r2SCAN+rVV10 with HSE06 band edges gives TiW(110) [Fd-3m] [bcc (110)] deposited on HfSiO4(101) [I41/amd] (remark: this method failed a lab check: a barrier's change between two metals on one substrate) a barrier height Φ_Bn of 2.36 eV and a barrier height Φ_Bp of 4.93 eV. r2SCAN+rVV10 with HSE06 band edges predicts that Al(100) [Fm-3m] deposited on NdN(100) [Fm-3m] (remark: this method failed a lab check: a barrier's change between two metals on one substrate; 4f levels left out) has a barrier height Φ_Bn of -0.204 eV and a barrier height Φ_Bp of 0.700 eV. r2SCAN+rVV10 with HSE06 band edges gives a Sn(100) contact to single-layer WSSe (Se side down) (remark: this method failed a lab check: a barrier's change between two contacts, against spectra) a barrier height Φ_Bn of 1.02 eV and a barrier height Φ_Bp of 0.910 eV. r2SCAN+rVV10 with HSE06 band edges predicts that TiN(100) [Fm-3m] deposited on VFeSb(110) [F-43m], fit 2 (remark: this method failed a lab check: a barrier's change between two metals on one substrate) has a barrier height Φ_Bn of 0.690 eV and a barrier height Φ_Bp of 0.755 eV. r2SCAN+rVV10 with HSE06 band edges predicts that Fm-3m NdTe(100) on P42/mnm FeGa3(001) (remark: this method failed a lab check: a barrier's change between two metals on one substrate; 4f levels left out) has a barrier height Φ_Bn of 0.557 eV and a barrier height Φ_Bp of 0.364 eV. r2SCAN+rVV10 with HSE06 band edges gives Fe(110) [Im-3m] deposited on CuGaSe2(110) [I-42d] (remark: this method failed a lab check: a barrier's change between two metals on one substrate) a barrier height Φ_Bn of 0.115 eV and a barrier height Φ_Bp of 1.25 eV. r2SCAN+rVV10 with HSE06 band edges predicts that a HfTe2 contact to single-layer SnS2 (remark: this method failed a lab check: a barrier's change between two contacts, against spectra) has a barrier height Φ_Bn of 0.267 eV and a barrier height Φ_Bp of 2.20 eV. r2SCAN+rVV10 with HSE06 band edges gives Ir(100) [Fm-3m] deposited on BaZrN2(001) [P4/nmm] (remark: this method failed a lab check: a barrier's change between two metals on one substrate) a barrier height Φ_Bn of 0.787 eV and a barrier height Φ_Bp of 1.20 eV. r2SCAN+rVV10 with HSE06 band edges predicts that an Au(100) contact to single-layer ZrSe2 (remark: this method failed a lab check: a barrier's change between two contacts, against spectra) has a barrier height Φ_Bn of 0.284 eV and a barrier height Φ_Bp of 0.759 eV. r2SCAN with HSE06 band edges predicts that CdS(000-1) contacted by Pt (remark: this method failed a lab check: a barrier's change between two contacts on one III–V crystal; this method failed a lab check: a barrier's change between two nitrides or other such compounds on Si or Ge) has a barrier height Φ_Bn of 0.810 eV and a barrier height Φ_Bp of 1.35 eV. In experiments on Pt on CdS, the Schottky barrier for electrons is 1.1 eV (n-type). r2SCAN+rVV10 with HSE06 band edges predicts that Ti2AlC(0001) [P63/mmc] deposited on GaN(10-10) [P63mc] (remark: this method failed a lab check: a barrier's change between two metals on one substrate) has a barrier height Φ_Bn of 0.775 eV and a barrier height Φ_Bp of 2.42 eV. r2SCAN+rVV10 with HSE06 band edges predicts that W5Si3(110) [I4/mcm] deposited on AlAsO4(01-12) [P3121] (remark: this method failed a lab check: a barrier's change between two metals on one substrate) has a barrier height Φ_Bn of 1.34 eV and a barrier height Φ_Bp of 4.89 eV. r2SCAN+rVV10 with HSE06 band edges gives MgPd(110) [Pm-3m] deposited on ZrO2(111) [Fm-3m] (remark: this method failed a lab check: a barrier's change between two metals on one substrate) a barrier height Φ_Bn of 0.982 eV and a barrier height Φ_Bp of 4.01 eV. r2SCAN with HSE06 band edges gives Ge(110) contacted by WGe2 a barrier height Φ_Bn of 0.668 eV and a barrier height Φ_Bp of -0.0158 eV. r2SCAN+rVV10 with HSE06 band edges predicts that Pt(111) on top of ThO2(110) has a barrier height Φ_Bn of 3.85 eV. r2SCAN+rVV10 with HSE06 band edges gives a Ru(10-11) contact to single-layer MoSe2 (remark: this method failed a lab check: a barrier's change between two contacts, against spectra) a barrier height Φ_Bn of 0.842 eV and a barrier height Φ_Bp of 0.963 eV. r2SCAN+rVV10 with HSE06 band edges gives an AuAl2(111) contact to single-layer WSe2 (remark: this method failed a lab check: a barrier's change between two contacts, against spectra) a barrier height Φ_Bn of 0.732 eV and a barrier height Φ_Bp of 1.02 eV. r2SCAN with HSE06 band edges predicts that YSi on CdZnTe2(001) (remark: this method failed a lab check: a barrier's change between two contacts on one III–V crystal; this method failed a lab check: a barrier's change between two nitrides or other such compounds on Si or Ge) has a barrier height Φ_Bn of 0.929 eV and a barrier height Φ_Bp of 0.548 eV. r2SCAN+rVV10 with HSE06 band edges gives Pd(100) [Fm-3m] deposited on SrTiO3(100) [Pm-3m] (remark: this method failed a lab check: a barrier's change between two metals on one substrate) a barrier height Φ_Bn of 0.683 eV and a barrier height Φ_Bp of 2.65 eV. r2SCAN+rVV10 with HSE06 band edges predicts that MgAu(111) [Pm-3m] deposited on BaSi2O5(100) [Pnma] (remark: this method failed a lab check: a barrier's change between two metals on one substrate) has a barrier height Φ_Bn of 1.27 eV and a barrier height Φ_Bp of 5.41 eV. r2SCAN+rVV10 with HSE06 band edges gives V3Ge(110) [Pm-3n] deposited on ZnSe(110) [F-43m] (remark: this method failed a lab check: a barrier's change between two metals on one substrate) a barrier height Φ_Bn of 0.277 eV and a barrier height Φ_Bp of 2.06 eV. r2SCAN+rVV10 with HSE06 band edges gives P4/mmm FePt(001) on Fd-3m Si(100) (remark: this method failed a lab check: a barrier's change between two metals on one substrate) a barrier height Φ_Bn of 0.564 eV and a barrier height Φ_Bp of 0.552 eV. r2SCAN+rVV10 with HSE06 band edges predicts that Ca(100) [Fm-3m] deposited on Ba3Nb2O8(01-12) [R-3m], fit 2 (remark: this method failed a lab check: a barrier's change between two metals on one substrate) has a barrier height Φ_Bn of 0.443 eV and a barrier height Φ_Bp of 5.75 eV. r2SCAN+rVV10 with HSE06 band edges predicts that Ti2O(01-11) [P-3m1] deposited on ZnSnAs2(110) [I-42d] (remark: this method failed a lab check: a barrier's change between two metals on one substrate) has a barrier height Φ_Bn of 0.305 eV and a barrier height Φ_Bp of 0.338 eV. r2SCAN+rVV10 with HSE06 band edges predicts that Pd(001) on top of NaCl(001) has a barrier height Φ_Bn of 2.84 eV. r2SCAN+rVV10 with HSE06 band edges gives Fm-3m Pt(100) on I4/mcm BaTe2(112), fit 2 (remark: this method failed a lab check: a barrier's change between two metals on one substrate) a barrier height Φ_Bn of 0.881 eV and a barrier height Φ_Bp of 0.199 eV. r2SCAN+rVV10 with HSE06 band edges predicts that NbN(10-10) [P-6m2] deposited on SiC2N4(100) [Pn-3m] (remark: this method failed a lab check: a barrier's change between two metals on one substrate) has a barrier height Φ_Bn of 3.80 eV and a barrier height Φ_Bp of 1.76 eV. r2SCAN with HSE06 band edges predicts that Ge(100) contacted by Ti has a barrier height Φ_Bn of 0.447 eV and a barrier height Φ_Bp of 0.206 eV. Experiment gives Ti on Ge a Schottky barrier for electrons of 0.56 eV (n-type). r2SCAN+rVV10 with HSE06 band edges predicts that CuAu3(100) [Pm-3m] deposited on CdZnTe2(001) [P-4m2] [zincblende (100)] (remark: this method failed a lab check: a barrier's change between two metals on one substrate) has a barrier height Φ_Bn of 0.705 eV and a barrier height Φ_Bp of 0.824 eV. r2SCAN+rVV10 with HSE06 band edges gives HfN(100) [Fm-3m] deposited on Cu3PSe4(010) [Pmn21] (remark: this method failed a lab check: a barrier's change between two metals on one substrate) a barrier height Φ_Bn of 0.377 eV and a barrier height Φ_Bp of 0.694 eV. r2SCAN+rVV10 with HSE06 band edges gives Au(111) [Fm-3m] deposited on BiAlO3(11-20) [R3c] (remark: this method failed a lab check: a barrier's change between two metals on one substrate) a barrier height Φ_Bn of 1.25 eV and a barrier height Φ_Bp of 2.43 eV. r2SCAN+rVV10 with HSE06 band edges gives ZrSi(111) [Cmcm] deposited on BaCu2O2(112) [I41/amd] (remark: this method failed a lab check: a barrier's change between two metals on one substrate) a barrier height Φ_Bn of 0.500 eV and a barrier height Φ_Bp of 2.08 eV.